| compound | symmetry | theory | result |
|---|---|---|---|
| monoclinic Au8ZnSn2 | No. 12 | r²SCAN | electrons per atom (filled shells, Sn 5p) 2.7; band centre from the Fermi level (filled shells, Sn 5p) -3.85 eV |
| monoclinic Sr2CaLaTe4 | No. 10 | r²SCAN+rVV10 | nearest neighbours (Ca–Te) 3.20 Å; nearest neighbours (La–Te) 3.24 Å; nearest neighbours (Sr–Te) 3.28 Å |
| monoclinic Pd8Ge2Bi | No. 12 | r²SCAN | elastic constant (C46) 5.6 GPa |
| PbGdCuS3 | Cmcm | r²SCAN | distance to the next valence band of its spin 0.00 eV |